According to PBEsol, TiHfCN (No. 156) has a lowest Γ-point phonon frequency excluding acoustic modes (imaginary reported as negative) of 119.6 cm-1.